Simulation summary

We ran LAK with a full core hole on r2SCAN geometries on an O atom (neighbours Zn at 1.91 Å (which has 3 O), Zn at 1.93 Å (4 O), Zn at 2.02 Å (4 O), Zn at 2.03 Å (4 O)) in amorphous In-Zn oxide (In:Zn = 1:5) (defect-free, quenched sample 4, 1 eV broadening, energy scale calibrated to ZnO's measured peak) (remark: such values missed their lab check; a learned potential made the glass) and found that its photon energy at which the O K-edge absorption cross section first reaches 0.25 Mb is 531.81 eV, its intensity-weighted mean energy of the O K-edge absorption (528–548 eV) is 538.67 eV, its O K-edge NEXAFS peak position (1st of 3) is 534.6 eV, its absorption peak position E_peak at the O K edge (peak 2 of 3) is 538.3 eV and its E_peak (O K-edge absorption, peak 3 of 3) is 541.7 eV. When one impact of a neutral 5 eV F atom on clean TiN(100) surface (normal incidence, on a line 1.08 Å from N at the top and 1.12 Å from Ti 0.2 Å below the top, slab at 0 K, depth measured down from the highest host atom, negative above it) is calculated with r2SCAN molecular dynamics (remark: the total energy wasn't well conserved; one trajectory, not a mean), the projectile KE after 1 fs is 7.99 eV, the projectile KE after 7.9 fs is 8.58 eV, the projectile KE after 14.7 fs is 7.94 eV, the projectile KE after 23.2 fs is 1.02 eV, the projectile KE after 26.2 fs is 1.02 eV and the projectile KE after 39 fs is 2.69 eV. When substitutional As on the O site in alpha-Al2O3 [R-3c, rhombohedral] (spin magnetic moments of 0 and 1 μB in charge states +5 and +4, respectively) is calculated with DFT (r2SCAN) (remark: it has rearranged away from the named sites; an unsure charge correction; this method missed its lab check), the ε(5+/4+) − E_v is 1.39 eV and the E_c − ε(5+/4+) is 5.76 eV. We ran DFT (r2SCAN) on an O vacancy in a stack of monoclinic HfO2(010) sandwiched between Mo(110) electrodes (monoclinic HfO2 region, 6.6 Å away from the last atomic plane of the electrode at interface 2, bonded to 4×Hf, 9.4×10¹³ cm⁻²) (remark: one site in one model; only metastable here; not checked against measurements) and found that its defect formation energy at the electrode Fermi level, referenced to O2 molecules is 6.72 eV, its oxygen scavenging energy of this site, with the O ending as an interstitial in the electrode interior (negative = favorable) is 5.95 eV and its O transfer energy from this site to the nearer interface (negative = favourable) is 1.80 eV. When the wet-etch step in which H3PO4 in water breaks the Ge-O bond of the GeO2 cluster model Ge(OH)3-OGe(OH)3 (1 M etchant, 6 more waters treated explicitly, associative channel) is calculated with LC-ωPBE-D3(BJ)/SMD//B3LYP-D4 (remark: this method missed its lab check; B3LYP-D4 and ωB97M-V disagree, so the saddle may be misplaced), the overall free-energy barrier ΔG‡ (25 °C, largest climb from the reactants or any earlier minimum) is 41.3 kJ mol⁻¹ and the log10 of the reaction rate per bond in 1/s from the Eyring equation at 25 °C with 1 M etchant is 5.6. When gaseous GaH2I (name: dihydridoiodogallium) is calculated with binary-encounter-Bethe (BEB) theory on G0W0 levels//ωB97X-D3(BJ) (remark: not checked against measurements), the total electron-impact ionization cross section at 70 eV is 9.48 Å², the total electron-impact ionization cross section at 100 eV is 8.82 Å², the total electron-impact ionization cross section at 200 eV is 6.72 Å², the total electron-impact ionization cross section at 500 eV is 3.97 Å² and the total electron-impact ionization cross section at 1000 eV is 2.46 Å². We ran r2SCAN-D4//ωB97X-D3(BJ) on the abstraction reaction IrH(PF3)4 + NH2 → Ir(PF3)4 + NH3 in the gas phase (remark: the same calculation in ωB97M-V missed its lab check on transition metals' reaction enthalpies; strong spin-orbit coupling is left out) and found that its ΔH_rxn at 298 K is -96.2 kJ mol⁻¹. We ran DFT (r2SCAN) on an added Ga atom in a-Al3O3N (q = +1, average of the lowest-energy sites of the cells) (remark: a learned potential made the glass) and found that its net atomic charge of Ga from Bader analysis is 0.65 e and its net spin magnetization is 0.0 μB.